At the PET-OMat-S (machine-learned potential) level, La$_{2}$Pd$_{4}$CuGa$_{3}$ in P-4m2 shows an elastic constant C44 of 20.87 GPa, a Poisson's ratio (Hill average) of 0.440, a longitudinal speed of sound in a polycrystal of 3.669 km/s, a transverse speed of sound in a polycrystal of 1.203 km/s and an elastic Debye temperature of 150.9 K.